Computed values

Within rev-vdW-DF2//r2SCAN+rVV10, the reaction SiH3Cl(g) → SiH2Cl* + H* (dissociative adsorption) at two neighbouring top atoms (bare Si and bare Si) on Si(111) surface with all other surface sites capped by H (A = 1.15 nm² per surface cell) (remark: r2SCAN+rVV10 missed its lab check on barriers) is found to have an activation energy from the adsorbed state of -0.08 eV, a relative energy of the transition state (zero = separated reactants) of -0.39 eV, an energy barrier of the reverse step of 2.16 eV and an effective energy barrier (largest climb from any state to any later state on the path) of 0.00 eV.
Within r2SCAN+rVV10, monoclinic ZrO$_2$ of space group P21/c doped with Al (6.25% of cation sites) and Y (6.25% of cation sites), compensated by vacancies on 3.12% of O sites (zero pressure, one Zr$_{28}$Al$_2$Y$_2$O$_{62}$ SQS) is found to have a mass density ρ of 5.582 g/cm³ and an effective polar phonon frequency of 343 cm^-1.